DFT results

| Formula | Symmetry | Functional | ΔE<sub>f</sub> [eV atom⁻¹] |
|---|---|---|---|
| Al<sub>3</sub>Sc<sub>5</sub> | I4/mmm | r²SCAN | -0.36 |